Calculated properties

formula, space group, system, theory, specific surface energy [J m-2]
phoenicochroite (Pb2CrO5), -, "(001) slab, non-spin-polarized", r²SCAN+rVV10, 0.5
NaSrP (sodium strontium phosphide), Pnma, (210) slab, r²SCAN, 0.6
Cs3AgO (cesium silver oxide), P63/mmc, (11-20) slab, r²SCAN, 0.1
La2HfO5 (lanthanum hafnium oxide), C2/c, (001) slab, r²SCAN, 1.2